Simulation summary

Q: What does r2SCAN+rVV10 give for the reaction HfH3* + Cl* + H2(g) → HfH4* + HCl(g) at a top Hf atom (originally bonded to 4 O and 3 Cl) on chlorinated monoclinic HfO2(-111), with 9.2 Cl per nm² (1.31 nm² cell) (remark: not checked against measurements; includes the strain of a crowded layer; may include a rearrangement of the surface)?
A: The energy change on ligand uptake is 1.90 eV.

Q: What does r2SCAN+rVV10 give for the reaction Al(NH2)* + F* + NH3(g) → Al(NH2)2* + HF(g) at a top Al atom (originally bonded to 5 F) on 5-fold site of α-AlF₃(011̄2) (simulation cell with a 1.92 nm² cross-section parallel to the surface) (remark: not checked against measurements)?
A: The energy change on ligand uptake is 0.99 eV.

Q: What does HSE06-D3(BJ)//r2SCAN+rVV10 give for the reaction Al* + F* + Si(CH3)3(OCH3)(g) → Al(OCH3)* + SiF(CH3)3(g) at a top Al atom (originally bonded to 3 O and 3 F) on (0001) surface of fluorinated α-Al₂O₃, 15.3 F atoms/nm² (simulation cell with a 1.37 nm² cross-section parallel to the surface) (remark: not checked against measurements)?
A: The energy change on ligand uptake is -0.43 eV.